At the WC level, Hf1 Mo1 Si2 Zr1 (space group Cmmm) (remark: doubtful: it includes the strain energy of another functional's geometry) shows a mixing energy relative to Hf2MoSi2 and Zr2MoSi2 in the P4/mbm structure of 0.006 meV/atom.